Simulation summary

BEEF-vdW gives MnAg₄Pt₄ in Cm, No. 8 (remark: doubtful: it includes the strain energy of another functional's geometry) a mixing enthalpy with respect to I4/mmm MnPt₈ and I4/mmm MnAg₈ of -8.801 meV atom⁻¹.